Simulation summary

- InGaZnO₄ in a low-density amorphous state at 5.53 g/cm³, O atom (bonded to 2 Ga at 1.76 to 1.79 Å), quenched, defect-free, sample ID 5: HSE06 on r²SCAN geometries (remark: such values missed their lab check; a learned potential made the glass) ¹⁷O quadrupolar coupling constant C_Q -6.90 MHz